Calculated properties

* initially bare W(110), then modified (added H: 3.5 per nm²), recoil ejection of WH from the surface, kick along the outward normal to the group WH as a whole with ligands that it shared with its neighbours, which has 10 W-W and 2 H-W bonds to the surface and whose W lies 1.06 Å below the highest atom, 0.85 nm² cell at 0 K, one trajectory after a recoil of 10.88 eV, the departing fragment being the kicked atoms with any ligands that hung on them, less any that have broken away: r²SCAN molecular dynamics restoring (binding) force on the ejecting fragment at 174.62 fs 0.56 eV/Å, restoring (binding) force on the ejecting fragment at 234.34 fs 0.90 eV/Å, restoring (binding) force on the ejecting fragment at 305.45 fs 0.24 eV/Å
* amorphous HfO2 with 6.7 OH per nm², then modified (OH replaced by F: 3.3 per nm²), recoil ejection of HfF2 from the surface, kick along the outward normal to the group HfF2 as a whole with ligands that it shared with its neighbours, which has 4 Hf-O and 1 F-Hf bonds to the surface and whose Hf lies 1.91 Å below the highest atom, 1.19 nm² cell at 0 K, one trajectory after a recoil of 13.9 eV, the departing fragment being the kicked atoms with any ligands that hung on them, less any that have broken away: r²SCAN molecular dynamics (remark: may be off, as the trajectory didn't conserve energy well; a learned potential made the glass) restoring (binding) force on the ejecting fragment at 14.8 fs 5.50 eV/Å, restoring (binding) force on the ejecting fragment at 31.3 fs 6.32 eV/Å, restoring (binding) force on the ejecting fragment at 50.8 fs 5.72 eV/Å, restoring (binding) force on the ejecting fragment at 74.8 fs 5.22 eV/Å, restoring (binding) force on the ejecting fragment at 110.8 fs 3.64 eV/Å, restoring (binding) force on the ejecting fragment at 175.3 fs 0.23 eV/Å
* α-cristobalite SiO2(101) with 4.9 F per nm², then modified (O replaced by 2 F: 0.6 per nm²), recoil ejection of Si from the surface, kick along the outward normal to the Si atom and not to its ligands, which has 2 Si-O and 2 Si-F bonds to the surface or its ligands and lies 1.00 Å below the highest atom, 1.63 nm² cell at 0 K, one trajectory after a recoil of 20.26 eV, the departing fragment being the kicked atoms with any ligands that hung on them, less any that have broken away: r²SCAN molecular dynamics restoring (binding) force on the ejecting fragment at 11.41 fs 5.03 eV/Å, restoring (binding) force on the ejecting fragment at 25.78 fs 2.18 eV/Å, restoring (binding) force on the ejecting fragment at 42.79 fs 1.47 eV/Å, restoring (binding) force on the ejecting fragment at 61.05 fs 0.83 eV/Å, restoring (binding) force on the ejecting fragment at 80.34 fs 0.21 eV/Å
* monoclinic ZrO₂(1̄11), initially bare, with O replaced by 2 Br at 6.8 per nm², recoil ejection of ZrBr3 from the surface, simulated at 0 K in a 1.33 nm² cell, one trajectory: ZrBr₃ (3 Zr-Br bonds to the surface, Zr 2.12 Å below the highest atom) kicked as a whole along the outward normal with 2.348 eV, the departing fragment being the kicked atoms plus any ligands held on them, less any that have broken away: r²SCAN molecular dynamics (remark: may be off, as the trajectory didn't conserve energy well) restoring (binding) force on the ejecting fragment at 545.03 fs -0.06 eV/Å, restoring (binding) force on the ejecting fragment at 701.02 fs 0.07 eV/Å
* Si₀.₅Ge₀.₅(100) with each dimer's Si capped by OH and its Ge by H, in an anti-aligned (alternating-side) pattern along the row, recoil ejection of GeH from the surface, kick along the outward normal to the group GeH as a whole, which has 2 Ge-Ge and 1 Ge-Si bonds to the surface and whose Ge lies 2.09 Å below the highest atom, 1.22 nm² cell at 0 K, one trajectory after a recoil of 8.068 eV, the departing fragment being the kicked atoms with any ligands that hung on them, less any that have broken away: r²SCAN molecular dynamics restoring (binding) force on the ejecting fragment at 138.87 fs -0.31 eV/Å, restoring (binding) force on the ejecting fragment at 173.37 fs 0.18 eV/Å